Simulation summary

GGA-PBEsol gives the hexagonal UCuGe(112̄0) surface (P6̄m2) (4.1 Å film) an E_surf of 1.67 J m-2. LDA predicts that the (110) surface of CuGe3As4 (Pmn21) (10.4 Å film) has an electron affinity of 4.61 eV.